Simulation summary

crystal & space group & theory & cell volume per atom [Å^3/atom] \\
\hline
RbNiZrF7 & Amm2 & r²SCAN+U & 14.7 \\